{"formula": "a Si vacancy near the interface of SiO2 on the polar faces of 4H-SiC", "case": "6.4 Å into the 4H-SiC from interface 2, the C face, (000-1), of 4H-SiC against SiO2, at a site bonded to 4 C", "xc": "HSE06", "remark": "one site in one model; one charge is only metastable; this method missed its lab check", "trap energy ET − EV for the -3/-4 transition, with EV of 4H-SiC [eV]": 3.18, "-3/-4 charge-transition level with respect to the 4H-SiC CBM, positive below it [eV]": -0.04, "(-3/-4) charge transition level above the VBM of amorphous SiO2 [eV]": 5.63, "(-3/-4) charge transition level below the CBM of amorphous SiO2 [eV]": 1.85}